DFT results

According to DFT-PBEsol, a neutral Cl vacancy in MnBiS2Cl in Pnma (40-atom cell) (remark: not the ground state) has a computed energy gap between occupied and unoccupied states of 0.000 eV.
According to DFT (r2SCAN), ordered Li3Ta0.5Nb0.5O4 in Pm has an enthalpy of formation of -2.69 eV atom⁻¹.